r2SCAN + Boltzmann transport run on bcc W(110) under a thin melt-quenched Al2O3 layer, layer of 48 atoms per nm², mean of 2 samples, 114 Å² surface cell (remark: this method missed its lab check; a learned potential made the layer) finished: surface diffuseness 1 − p (0 = fully specular) = 0.527, surface-scattering contribution to the resistivity–thickness product per surface, thick-film limit, averaged over current directions = 7.66 μΩ cm nm, dρ/d(1/t) per surface in the thick-film limit, J ∥ [001] = 9.15 μΩ cm nm, dρ/d(1/t) per surface in the thick-film limit, J ∥ [11̄0] = 6.18 μΩ cm nm
LAK + Boltzmann transport run on face-centred cubic copper (111) with a thin melt-quenched SiC cap layer, layer of 43 atoms per nm², mean of 2 samples, 89 Å² surface cell (remark: the same calculation in r2SCAN missed its lab check; a learned potential made the layer) finished: surface diffuseness 1 − p (0 = fully specular) = 1.059, dρ/d(1/t) per surface in the thick-film limit = 12.44 μΩ cm nm
PBEsol + Boltzmann transport run on bcc Mo(211) with one adsorbed Mo atom per cell, 146 Å² surface cell (remark: the same calculation in r2SCAN missed its lab check) finished: surface diffuseness 1 − p (0 = fully specular) = 0.634, surface-scattering contribution to the resistivity–thickness product per surface, thick-film limit, averaged over current directions = 7.07 μΩ cm nm, dρ/d(1/t) per surface in the thick-film limit, J ∥ [11̄1̄] = 6.35 μΩ cm nm, dρ/d(1/t) per surface in the thick-film limit, J ∥ [011̄] = 7.79 μΩ cm nm, σd (diffuse scattering, per defect) = 30.2 Å², Δ(ρt)/nd with nd in nm⁻² (clean surface as reference) = 3.37 μΩ cm nm
r2SCAN + Boltzmann transport run on fcc Al(111) under a graphene monolayer, 111 Å² surface cell (remark: this method missed its lab check) finished: surface diffuseness 1 − p (0 = fully specular) = 0.477, dρ/d(1/t) per surface in the thick-film limit = 4.52 μΩ cm nm
LAK + Boltzmann transport run on Os₂Al₃-structured Ru₂Al₃(110) dosed with 16.1 O atoms per nm² at random positions and annealed, mean of 2 samples, 155 Å² surface cell (remark: the same calculation in r2SCAN missed its lab check on pure metals; a lower electronic state was found but not used) finished: surface diffuseness 1 − p (0 = fully specular) = 0.852, surface-scattering contribution to the resistivity–thickness product per surface, thick-film limit, averaged over current directions = 43.72 μΩ cm nm, dρ/d(1/t) per surface in the thick-film limit, J ∥ [11̄0] = 27.71 μΩ cm nm, dρ/d(1/t) per surface in the thick-film limit, J ∥ [001] = 59.75 μΩ cm nm
r2SCAN + Boltzmann transport run on single N adatom per surface supercell on Al-terminated θ-phase CuAl₂(110), cut with its top layer 1.35 Å above the next (Al) layer, termination variant 1, 163 Å² surface cell (remark: this method missed its lab check on pure metals) finished: surface diffuseness 1 − p (0 = fully specular) = 0.657, surface-scattering contribution to the resistivity–thickness product per surface, thick-film limit, averaged over current directions = 8.60 μΩ cm nm, dρ/d(1/t) per surface in the thick-film limit, J ∥ [001] = 7.73 μΩ cm nm, dρ/d(1/t) per surface in the thick-film limit, J ∥ [11̄0] = 9.48 μΩ cm nm, σd (diffuse scattering, per defect) = 44.1 Å², Δ(ρt)/nd with nd in nm⁻² (clean surface as reference) = 5.77 μΩ cm nm
r2SCAN + Boltzmann transport run on annealed fcc Al(111) surface with 8.1 randomly deposited F atoms per nm², mean of 2 samples, 111 Å² surface cell (remark: this method missed its lab check) finished: surface diffuseness 1 − p (0 = fully specular) = 0.853, dρ/d(1/t) per surface in the thick-film limit = 8.08 μΩ cm nm
PBEsol + Boltzmann transport run on Si-terminated fluorite NiSi2(111) roughened by a half-monolayer strip of its own atoms between two straight steps, cut with its top layer 0.78 Å above the next (Ni) layer, steps about 13.2 Å apart, 100 Å² surface cell (remark: the same calculation in r2SCAN missed its lab check on pure metals) finished: surface diffuseness 1 − p (0 = fully specular) = 0.558, surface-scattering contribution to the resistivity–thickness product per surface, thick-film limit, averaged over current directions = 15.82 μΩ cm nm, Δρ·d per surface (thick-film limit, current along [101̄], parallel to the steps) = 13.01 μΩ cm nm, surface-induced resistivity increment times thickness, Δρs·d, per surface (thick film, transport along [12̄1], perpendicular to the steps) = 18.64 μΩ cm nm
r2SCAN + Boltzmann transport run on hcp Ru(0001) with an ordered adlayer of one O atom per two primitive surface cells, p(2×1) pattern, 13 Å² surface cell (remark: this method missed its lab check; the layer's order was imposed) finished: surface diffuseness 1 − p (0 = fully specular) = 0.323, dρ/d(1/t) per surface in the thick-film limit = 2.31 μΩ cm nm
PBEsol + Boltzmann transport run on Si-terminated C54 TiSi2(010) roughened by a half-monolayer strip of its own atoms between two straight steps, cut with its top layer 0.72 Å above the next (Ti) layer, steps about 12.8 Å apart, 122 Å² surface cell, with a the shortest axis and c the longest (remark: the same calculation in r2SCAN missed its lab check on pure metals; the bare face reconstructs in this cell) finished: surface diffuseness 1 − p (0 = fully specular) = 0.560, surface-scattering contribution to the resistivity–thickness product per surface, thick-film limit, averaged over current directions = 10.86 μΩ cm nm, Δρ·d per surface (thick-film limit, current along [100], parallel to the steps) = 6.04 μΩ cm nm, surface-induced resistivity increment times thickness, Δρs·d, per surface (thick film, transport along [001], perpendicular to the steps) = 15.88 μΩ cm nm
r2SCAN + Boltzmann transport run on Pmmn Cu3Al(100) roughened by a half-monolayer strip of its own atoms between two straight steps, steps about 15.4 Å apart, 138 Å² surface cell, with the a axis shorter than b (remark: this method missed its lab check on pure metals) finished: surface diffuseness 1 − p (0 = fully specular) = 0.436, surface-scattering contribution to the resistivity–thickness product per surface, thick-film limit, averaged over current directions = 7.30 μΩ cm nm, Δρ·d per surface (thick-film limit, current along [001], parallel to the steps) = 5.14 μΩ cm nm, surface-induced resistivity increment times thickness, Δρs·d, per surface (thick film, transport along [010], perpendicular to the steps) = 9.46 μΩ cm nm
r2SCAN + Boltzmann transport run on S-adsorbed fcc Ir(111), 1 S atom per simulation cell, 102 Å² surface cell (remark: this method missed its lab check) finished: surface diffuseness 1 − p (0 = fully specular) = 0.717, dρ/d(1/t) per surface in the thick-film limit = 4.20 μΩ cm nm, σd (diffuse scattering, per defect) = 21.6 Å², Δ(ρt)/nd with nd in nm⁻² (clean surface as reference) = 1.27 μΩ cm nm
PBEsol + Boltzmann transport run on CsCl-structured IrAl(110) dosed with 4.0 O atoms per nm² at random positions and annealed, mean of 2 samples, 101 Å² surface cell (remark: the same calculation in r2SCAN missed its lab check on pure metals; a wider cell would probably scatter more) finished: surface diffuseness 1 − p (0 = fully specular) = 0.524, surface-scattering contribution to the resistivity–thickness product per surface, thick-film limit, averaged over current directions = 21.41 μΩ cm nm, dρ/d(1/t) per surface in the thick-film limit, J ∥ [001] = 16.87 μΩ cm nm, dρ/d(1/t) per surface in the thick-film limit, J ∥ [11̄0] = 25.77 μΩ cm nm
r2SCAN + Boltzmann transport run on L12 Al3Zr(111) roughened by 0.5 monolayer of its own atoms on random lattice sites, mean of 2 samples, 116 Å² surface cell (remark: this method missed its lab check on pure metals; a wider cell would probably scatter more) finished: surface diffuseness 1 − p (0 = fully specular) = 0.606, dρ/d(1/t) per surface in the thick-film limit = 10.64 μΩ cm nm
PBEsol + Boltzmann transport run on Cl adsorbed on Al-terminated NiAl(100) (CsCl structure, one adatom per cell), 131 Å² surface cell (remark: the same calculation in r2SCAN missed its lab check on pure metals) finished: surface diffuseness 1 − p (0 = fully specular) = 0.057, dρ/d(1/t) per surface in the thick-film limit = 0.65 μΩ cm nm, σd (diffuse scattering, per defect) = 4.4 Å², Δ(ρt)/nd with nd in nm⁻² (clean surface as reference) = 0.51 μΩ cm nm
PBEsol + Boltzmann transport run on O/ScAl(110), CsCl-type substrate, one adsorbed O atom per cell, 128 Å² surface cell (remark: the same calculation in r2SCAN missed its lab check on pure metals; the bare face reconstructs in this cell) finished: surface diffuseness 1 − p (0 = fully specular) = 0.230, surface-scattering contribution to the resistivity–thickness product per surface, thick-film limit, averaged over current directions = 8.74 μΩ cm nm, dρ/d(1/t) per surface in the thick-film limit, J ∥ [001] = 7.67 μΩ cm nm, dρ/d(1/t) per surface in the thick-film limit, J ∥ [11̄0] = 9.76 μΩ cm nm, σd (diffuse scattering, per defect) = 23.8 Å², Δ(ρt)/nd with nd in nm⁻² (clean surface as reference) = 9.03 μΩ cm nm